## CaBi6O4(PO4)4 (#2)
r2SCAN meta-GGA results
net magnetic moment μ: 0.00 μ_B/atom

## columbite-(Mn) (MnNb2O6)
HSE06 hybrid DFT results
net magnetic moment μ: 0.00 μ_B/atom

## La3Pd3Cu2 (#189)
r2SCAN meta-GGA results
net magnetic moment μ: 0.00 μ_B/atom

## CeRhAl (#62)
r2SCAN meta-GGA results
remark: the magnetic order is undecided
net magnetic moment μ: 0.23 μ_B/atom

## HfZr2Mn8Al (Cm)
r2SCAN meta-GGA results
remark: the magnetic order is undecided
net magnetic moment μ: 0.00 μ_B/atom

## elpasolite Cs2NaTbCl6
r²SCAN+rVV10 results
remark: 4f moments left out
net magnetic moment μ: 0.00 μ_B/atom

## NbMo31O48 (#146)
r²SCAN+U results
net magnetic moment μ: 0.01 μ_B/atom

## Sr24Ca7PbO32 (#160)
PBE0 results
net magnetic moment μ: 0.00 μ_B/atom